Computed values

| formula | symmetry | case | method | strain component in the direction normal to (001) [%] |
|---|---|---|---|---|
| BSi<sub>2</sub>As | I-42d | biaxially strained by -1.5% in the (001) plane | hybrid DFT (HSE06) | 0.955 |
| Mn4Al3Si | P4/mmm | +1.5% biaxial strain in the (001) plane | DFT-PBEsol | -2.372 |
| MgTaCo<sub>2</sub> | P4/mmm | biaxially strained by -0.8% in the (001) plane | DFT (r2SCAN) | 0.615 |
| LaCuSnS<sub>3</sub> | P2<sub>1</sub>/m | biaxially strained by +1% in the (001) plane | DFT-PBEsol | -1.113 |